Computed values

formula  symmetry  case  method  result
RaSr$_{2}$PbTe$_{4}$  Pmmm, #47  -  DFT-r2SCAN  modulus of rigidity 20 GPa; elastic modulus 50 GPa
AlReO$_{4}$  I$\bar{4}$m2, #119  -  r²SCAN, for the best-conducting or the mean polarisation  ħω_p of the lowest plasmon (most conductive polarisation or polarisation average) 2.31 eV
Pd4ZnAl3  I4/mmm  (114) surface  DFT-r2SCAN  γ$_{surf}$ 1.35 J m⁻²
TiN$_{2}$O$_{2}$F$_{6}$  P$\bar{3}$m1, #164  -  DFT-HSE06  calculated band-gap energy 4.62 eV